MnNbS₄ (space group P2/m)
functional: r²SCAN+rVV10
nearest neighbours (Mn–S): 2.38 Å
nearest neighbours (Nb–S): 2.43 Å

MoNTi (space group P4/nmm)
functional: r2SCAN
nearest neighbours (Ti–N): 2.06 Å
nearest neighbours (Mo–N): 2.11 Å

BaMgPt2Sn (space group I-4m2)
functional: r2SCAN
nearest neighbours (Mg–Pt): 2.72 Å
nearest neighbours (Pt–Sn): 2.72 Å
nearest neighbours (Ba–Pt): 3.45 Å

B₂Co₂N₃Zr₃ (space group I4/mmm)
functional: r2SCAN
nearest neighbours (B–N): 1.52 Å
nearest neighbours (Co–B): 2.01 Å
nearest neighbours (Zr–N): 2.13 Å

Cu₁₄IrNi (space group Amm2)
functional: r2SCAN
nearest neighbours (Cu–Cu): 2.51 Å
nearest neighbours (Ni–Cu): 2.52 Å
nearest neighbours (Ir–Cu): 2.54 Å

AsSbSr (space group P2₁/m)
functional: r²SCAN+rVV10
nearest neighbours (As–As): 2.54 Å
nearest neighbours (Sb–Sb): 2.89 Å
nearest neighbours (Sr–As): 3.27 Å

FeH₄N₂O₄P (space group Pccn)
functional: r2SCAN
nearest neighbours (N–H): 1.02 Å
nearest neighbours (P–O): 1.53 Å
nearest neighbours (Fe–O): 1.97 Å

CaHCl3 (space group P21/c)
functional: r²SCAN+rVV10
nearest neighbours (H–Cl): 1.47 Å
nearest neighbours (Ca–Cl): 2.73 Å

CdPu2O8 (space group C2/m)
functional: r2SCAN
nearest neighbours (Pu–O): 1.76 Å
nearest neighbours (Cd–O): 2.27 Å

NbNi9Ga2 (space group P4/mmm)
functional: r2SCAN
nearest neighbours (Ni–Ga): 2.48 Å
nearest neighbours (Ni–Ni): 2.49 Å
nearest neighbours (Nb–Ni): 2.54 Å

H₆IrLiMg (space group P-43m)
functional: r2SCAN
nearest neighbours (Ir–H): 1.65 Å
nearest neighbours (Mg–H): 2.33 Å
nearest neighbours (Li–H): 2.34 Å

CoGaNb₄ (space group P4/mcc)
functional: r2SCAN
nearest neighbours (Co–Co): 2.53 Å
nearest neighbours (Ga–Ga): 2.53 Å
nearest neighbours (Nb–Co): 2.58 Å

SrNiIrP2 (space group I-4m2)
functional: r2SCAN
nearest neighbours (Ir–P): 2.30 Å
nearest neighbours (Ni–P): 2.30 Å
nearest neighbours (Sr–P): 3.25 Å

AlO₆Sr₂V (space group Fm-3m)
functional: r2SCAN
nearest neighbours (V–O): 1.88 Å
nearest neighbours (Al–O): 1.91 Å
nearest neighbours (Sr–O): 2.68 Å

BiGaLa₂ (space group Cmcm)
functional: r²SCAN+rVV10
nearest neighbours (Ga–Ga): 2.80 Å
nearest neighbours (La–Bi): 3.24 Å

K3Bi3SnO8 (space group R-3m)
functional: r2SCAN
nearest neighbours (Sn–O): 2.11 Å
nearest neighbours (Bi–O): 2.39 Å
nearest neighbours (K–O): 2.76 Å